Simulation summary

Compound  Space group  Theory  Result
tetragonal VInSn4  P4/mcc  DFT-r2SCAN  nearest-neighbour V–Sn distance 2.83 angstrom; shortest In–In distance 2.92 angstrom
monoclinic Ba2Sn3Ge2  C2/m  DFT-r2SCAN  computed bandgap energy 0.00 eV
orthorhombic Pd3Cu3Al2  Pmmm  DFT-r2SCAN  4d orbital population per Pd atom (occupied states) 9.4; occupied Pd 4d band center relative to the Fermi level -3.82 eV; 3d orbital population per Cu atom (occupied states) 9.7; occupied Cu 3d band center relative to the Fermi level -3.18 eV; 3p orbital population per Al atom (occupied states) 2.2; occupied Al 3p band center relative to the Fermi level -4.43 eV
Rb2AcPuO6  Fm-3m  DFT-r2SCAN  conduction-band density-of-states effective mass 25 m0; effective density of states for electrons at room temperature 3.1e+21 per cm³; separation between the lowest conduction band and the next one of the same spin 0.00 eV; effective mass (holes) 1.5 m0; hole density-of-states effective mass 3.1 m0; effective density of states in the valence band at room temperature 1.4e+20 per cm³
Hf2FeSi2  C2/m  DFT-r2SCAN  formation enthalpy -0.75 eV atom⁻¹
tetragonal BaAg2SnAs  I4mm  r2SCAN+rVV10  interband imaginary permittivity ε″ at 0.5 eV 9.9; interband imaginary permittivity ε″ at 0.75 eV 6.8; interband imaginary permittivity ε″ at 1 eV 9.9; interband imaginary permittivity ε″ at 1.25 eV 11; interband imaginary permittivity ε″ at 1.5 eV 17; interband imaginary permittivity ε″ at 2 eV 12
AgCoRuF6  P-31c  r2SCAN+U  energy above hull (E_hull) 56 meV per atom; density ρ 4.93 g/cc
monoclinic KCrP2SeS6  C2  r2SCAN+rVV10  hole mass 3° off [101] 1.7 m0; m_h* (∥ b) 9.5 m0; hole mass 21° off [10−1] 15 m0
monoclinic Tl2IrBr2Cl4  C2/m  r2SCAN+rVV10  6s orbital population per Tl atom (occupied states) 2.0; occupied Tl 6s band center relative to the Fermi level -3.57 eV; 6p orbital population per Tl atom (occupied states) 0.8; 5d orbital population per Ir atom (occupied states) 7.2; occupied Ir 5d band center relative to the Fermi level -3.00 eV; 4p orbital population per Br atom (occupied states) 5.2
monoclinic PtAu2Zn8  C2/m  DFT-r2SCAN  real part of the dielectric constant at a wavelength of 633 nm -15; imaginary part of the relative permittivity at 633 nm 14
Sc3Au2Ga4  C2/m  DFT-r2SCAN  interband imaginary permittivity ε″ at 0.5 eV 43; interband imaginary permittivity ε″ at 0.75 eV 28; interband imaginary permittivity ε″ at 1 eV 40; interband imaginary permittivity ε″ at 1.25 eV 33; interband imaginary permittivity ε″ at 1.5 eV 28; interband imaginary permittivity ε″ at 2 eV 18
hexagonal Cu2Au7  P-62m  DFT-r2SCAN  3d-projected local density of states at the Fermi level per eV per copper atom 0.091; 5d-projected local density of states at the Fermi level per eV per gold atom 0.077